Formula	Space group	Functional	Result
Ho2Pd2In	P4/mbm	r2SCAN meta-GGA	nearest neighbours (Pd–Pd) 2.78 Å; nearest neighbours (Ho–Pd) 2.82 Å; nearest neighbours (Pd–In) 3.02 Å
RbK4Br5	I4/mmm	r2SCAN+rVV10	nearest neighbours (K–Br) 3.25 Å; nearest neighbours (Rb–Br) 3.31 Å
BaIrGa3	Imma	r2SCAN meta-GGA	nearest neighbours (Ir–Ga) 2.46 Å; nearest neighbours (Ba–Ga) 3.39 Å
Ti4MnRh5	P4/mmm	r2SCAN meta-GGA	nearest neighbours (Ti–Rh) 2.61 Å; nearest neighbours (Mn–Rh) 2.70 Å
Ba3ZnIn4	Pmmn	r2SCAN meta-GGA	nearest neighbours (Zn–In) 2.81 Å; nearest neighbours (Ba–Zn) 3.31 Å
Sc2FeCo2	Immm	r2SCAN meta-GGA	nearest neighbours (Co–Co) 2.29 Å; nearest neighbours (Fe–Co) 2.38 Å; nearest neighbours (Sc–Co) 2.72 Å
Sn2Se3S	P-1	r2SCAN+rVV10	nearest neighbours (Sn–S) 2.59 Å; nearest neighbours (Sn–Se) 2.70 Å
Sr3BCNCl2	Pnma	r2SCAN meta-GGA	nearest neighbours (B–N) 1.36 Å; nearest neighbours (B–C) 1.44 Å; nearest neighbours (Sr–N) 2.54 Å; nearest neighbours (Sr–C) 2.69 Å; nearest neighbours (Sr–Cl) 2.98 Å
NaLi2Sc3S6	C2/m	r2SCAN meta-GGA	nearest neighbours (Sc–S) 2.56 Å; nearest neighbours (Li–S) 2.67 Å; nearest neighbours (Na–S) 2.76 Å
BaPd2Ge	Cmcm	r2SCAN meta-GGA	nearest neighbours (Pd–Ge) 2.56 Å; nearest neighbours (Ba–Pd) 3.30 Å
LiAg2VSe4	I-42m	r2SCAN+rVV10	nearest neighbours (V–Se) 2.29 Å; nearest neighbours (Li–Se) 2.58 Å; nearest neighbours (Ag–Se) 2.61 Å
AlAsS4	P-42c	r2SCAN+rVV10	nearest neighbours (As–S) 2.19 Å; nearest neighbours (Al–S) 2.27 Å
Rb3Li3Sb2	R-3m	r2SCAN+rVV10	nearest neighbours (Li–Sb) 2.68 Å; nearest neighbours (Rb–Sb) 3.65 Å; nearest neighbours (Rb–Rb) 4.04 Å
Na3YPa2Te6	C2/m	r2SCAN+rVV10	nearest neighbours (Y–Te) 3.09 Å; nearest neighbours (Pa–Te) 3.13 Å; nearest neighbours (Na–Te) 3.18 Å
LaSc2In2	P4/mbm	r2SCAN meta-GGA	nearest neighbours (Sc–In) 3.02 Å; nearest neighbours (La–La) 3.22 Å
BaAu3Sb	Cmcm	r2SCAN+rVV10	nearest neighbours (Au–Sb) 2.63 Å; nearest neighbours (Au–Au) 2.78 Å; nearest neighbours (Ba–Au) 3.47 Å
Ba2Sc2Si2O	I4/mmm	r2SCAN+rVV10	nearest neighbours (Sc–O) 2.21 Å; nearest neighbours (Sc–Si) 2.89 Å; nearest neighbours (Ba–O) 2.94 Å
CaHgSn	P63/mmc	r2SCAN meta-GGA	nearest neighbours (Hg–Sn) 2.77 Å; nearest neighbours (Ca–Hg) 3.46 Å
VNiIr2	P4/mmm	r2SCAN meta-GGA	nearest neighbours (Ni–Ir) 2.61 Å; nearest neighbours (V–Ir) 2.61 Å
ZrNi6Ga	P4/mmm	r2SCAN meta-GGA	nearest neighbours (Ni–Ga) 2.47 Å; nearest neighbours (Ni–Ni) 2.47 Å; nearest neighbours (Zr–Ni) 2.60 Å
SrPtZnGa2	I-4m2	r2SCAN meta-GGA	nearest neighbours (Pt–Ga) 2.54 Å; nearest neighbours (Zn–Ga) 2.54 Å; nearest neighbours (Sr–Ga) 3.36 Å
C5H9N2O8Y	C2221	r2SCAN+rVV10	nearest neighbours (N–H) 1.02 Å; nearest neighbours (H–C) 1.09 Å; nearest neighbours (C–O) 1.25 Å; nearest neighbours (Y–O) 2.28 Å
Rb3NpF6	P21/c	r2SCAN+U	nearest neighbours (Np–F) 2.31 Å; nearest neighbours (Rb–F) 2.72 Å
ScPdSn4	I4/mcm	r2SCAN meta-GGA	nearest neighbours (Pd–Sn) 2.84 Å; nearest neighbours (Sc–Sn) 3.06 Å